Computed values

LaNiIn4 (Cmcm), Ni 2p3/2 core level by HSE06 => binding energy from the Fermi level 850.24 eV
BaThBr6 (Pmma), at 300 K by r2SCAN+rVV10 => frequency below which heat is carried (50%) 24 cm-1, frequency below which heat is carried (90%) 86 cm-1